Computed values

rhombohedral LiNbO3 (space group R3c, no. 161), Mn_Li
functional: DD-RSH-CAM
remark: less sure for a partly filled d or f shell; a charge may not be stable; the carriers may be the host's own; this method missed its lab check
(5+/4+) level relative to the valence band maximum: 1.40 eV
(5+/4+) level's depth below the conduction band minimum: 4.79 eV
(4+/3+) level relative to the valence band maximum: 1.47 eV
(4+/3+) level's depth below the conduction band minimum: 4.73 eV

α-quartz SiO2, nearest-neighbor S_O–Zr_Si pair, global-minimum configuration found for each charge state
functional: DFT (r2SCAN)
remark: not checked against measurements
(+/0) level relative to the valence band maximum: 1.44 eV
pressure dependence of the (+1/0) level above EV, d(ET − EV)/dP: 90 meV/GPa
pressure coefficient of the (+1/0) transition level relative to the conduction band, as depth below the CBM: 3 meV/GPa

zinc-blende GaAs (space group F-43m), Ag on Ga's site, in its lowest form at each charge
functional: DD-r2SCAN
(0/-) level relative to the valence band maximum: 0.31 eV
pressure dependence of the (0/-1) level above EV, d(ET − EV)/dP: 2 meV/GPa
pressure coefficient of the (0/-1) transition level relative to the conduction band, as depth below the CBM: 112 meV/GPa
measured: GaAs (F-43m): defect level above the valence band 0.238 eV (for Ag, acceptor, substitutional on Ga site, luminescence)

bixbyite In2O3 (space group Ia-3, no. 206), nearest-neighbor Ga_In–V_In pair, global-minimum configuration found for each charge state
functional: hybrid DFT (HSE06)
remark: not checked against measurements
(0/-) level relative to the valence band maximum: 2.18 eV
pressure dependence of the (0/-1) level above EV, d(ET − EV)/dP: -14 meV/GPa
pressure coefficient of the (0/-1) transition level relative to the conduction band, as depth below the CBM: 51 meV/GPa

MgO (space group Fm-3m), vanadium (V, which isn't a vacancy) on Mg's site, in its lowest form at each charge
functional: hybrid DFT (HSE06)
remark: not checked against measurements
(2+/+) level relative to the valence band maximum: 1.81 eV
pressure dependence of the (+2/+1) level above EV, d(ET − EV)/dP: -9 meV/GPa
pressure coefficient of the (+2/+1) transition level relative to the conduction band, as depth below the CBM: 73 meV/GPa

GaAlSb2 (space group P-4m2), As on Al's site, an ordered alloy
functional: hybrid DFT (HSE06)
remark: spin-orbit coupling matters here, and is left out
(+/0) level relative to the valence band maximum: 0.60 eV
(+/0) level's depth below the conduction band minimum: 0.49 eV

an adatom of Si on free-standing monolayer 1T-PtSe2
functional: r2SCAN+rVV10 + spin-orbit coupling
remark: the same atoms are lower as another defect; such values missed their lab check
(2+/+) level relative to the valence band maximum: -0.91 eV
(2+/+) level's depth below the conduction band minimum: 2.30 eV
ε(+2/+1) − E_vac: -6.66 eV
(+/0) level relative to the valence band maximum: -0.25 eV
(+/0) level's depth below the conduction band minimum: 1.64 eV
ε(+1/0) − E_vac: -6.00 eV

ordered AlSb0.5As0.5 (space group P-4m2, no. 115), Te_Sb, ordered phase of the alloy
functional: HSE06 + a hydrogenic model with r2SCAN's band mass
remark: spin-orbit coupling matters here, and is left out; this method missed its lab check
(+/0) level relative to the valence band maximum: 1.32 eV
(+/0) level's depth below the conduction band minimum: 0.02 eV

ordered Hf0.5Zr0.5O2 (space group Pc, no. 7), S_O, O site, 1 Hf + 2 Zr neighbours at a mean 2.11 Å, net moment 0 μB at charge 0 and 1 μB at charge -1, metastable form at charge 0
functional: HISS
remark: this method missed its lab check
(0/-) level relative to the valence band maximum: 6.03 eV
(0/-) level's depth below the conduction band minimum: 0.46 eV

Ag dissolved interstitially in a-SiCN:H with 39% H, mean over the most stable site of each cell
functional: HSE06 on r2SCAN geometries
remark: not checked against measurements; the glass is a bond-switching model; charge or spin leaves the guest in some cells; an electronic state is unsure; inside a band
(2+/+) level relative to the valence band maximum: -0.15 eV

ordered PbZr0.5Ti0.5O3 (space group R3m, no. 160), Au_Ti
functional: r2SCAN with HSE06 band edges
remark: spin-orbit coupling matters here, and is left out; less sure for a partly filled d or f shell; the host's gap is unsure
(-/3-) level relative to the valence band maximum: 1.58 eV
(-/3-) level's depth below the conduction band minimum: 2.30 eV

InAlP2 (space group P-4m2), Ta on Al's site
functional: r2SCAN with HSE06 band edges
remark: spin-orbit coupling matters here, and is left out; less sure for a partly filled d or f shell
(2+/+) level relative to the valence band maximum: 0.59 eV
(2+/+) level's depth below the conduction band minimum: 1.67 eV
(+/0) level relative to the valence band maximum: 1.14 eV
(+/0) level's depth below the conduction band minimum: 1.13 eV